At the DFT (r2SCAN) level, monoclinic Ti3NbC in C2/m shows a magnetic moment per atom of 0.00 μ_B/atom.
At the r2SCANh level, monoclinic Sr3Al2As4 in C2/c shows a magnetic moment per atom of 0.00 μ_B/atom.
According to DFT (r2SCAN), tetragonal CaBeSe2 in I-42d has a magnetic moment per atom of 0.00 μ_B/atom.
At the DFT (r2SCAN) level, orthorhombic Ir2HfSi in Pnma shows a magnetic moment per atom of 0.00 μ_B/atom.
According to r2SCAN+rVV10, tetragonal Sn2Te3 in P4/nmm has a magnetic moment per atom of 0.00 μ_B/atom.
According to DFT (r2SCAN), tetragonal Co2Al3 in I4/mmm (remark: the magnetic order is undecided) has a magnetic moment per atom of 0.00 μ_B/atom.
At the DFT (r2SCAN) level, tetragonal K2CdSnO4 in I-4 shows a magnetic moment per atom of 0.00 μ_B/atom.
According to DFT (r2SCAN), DyAl in Pm-3m (remark: 4f moments left out) has a magnetic moment per atom of 0.00 μ_B/atom.
At the r2SCANh level, monoclinic Y2Te4O11 in C2/c shows a magnetic moment per atom of 0.00 μ_B/atom.
According to MS2, tetragonal Y2Cu2Sn in P4/mbm has a magnetic moment per atom of 0.00 μ_B/atom.
At the DFT (r2SCAN) level, monoclinic Sr2Pt2In in C2/c shows a magnetic moment per atom of 0.00 μ_B/atom.
According to DFT (r2SCAN), Sc7In3N2 in I4/mmm has a magnetic moment per atom of 0.00 μ_B/atom.
At the DFT (r2SCAN) level, Ag shows a magnetic moment per atom of 0.00 μ_B/atom.
At the DFT (r2SCAN) level, orthorhombic ordered Mg1.5Zn0.5Au in Cmmm shows a magnetic moment per atom of 0.00 μ_B/atom.
At the DFT (r2SCAN) level, trigonal LaRhSbO6 in P312 (remark: the magnetic order is undecided) shows a magnetic moment per atom of 0.11 μ_B/atom.
At the r2SCAN+U level, La2Mo3O12 in C2/c shows a magnetic moment per atom of 0.00 μ_B/atom.
According to DFT (r2SCAN), monoclinic Ba2Cu(AsO4)2 in C2/m has a magnetic moment per atom of 0.00 μ_B/atom.
According to r2SCAN+rVV10, monoclinic RbSm(CO3)2 in C2/c (remark: 4f moments left out) has a magnetic moment per atom of 0.00 μ_B/atom.
According to r2SCAN+D4, rhombohedral Pt3Se4 in R-3m has a magnetic moment per atom of 0.00 μ_B/atom.
At the r2SCAN+rVV10 level, orthorhombic La2PdGa3 in Fmmm shows a magnetic moment per atom of 0.00 μ_B/atom.
According to hybrid DFT (HSE06), RbCO2N4 in C2/c has a magnetic moment per atom of 0.00 μ_B/atom.
According to r2SCAN+rVV10, monoclinic Rb2MoO4 in C2/m has a magnetic moment per atom of 0.00 μ_B/atom.
At the revTPSS level, L11 NiCu (remark: the magnetic order is undecided) shows a magnetic moment per atom of 0.00 μ_B/atom.
According to DFT (r2SCAN), cubic Hg3BeTe4 in P-43m has a magnetic moment per atom of 0.00 μ_B/atom.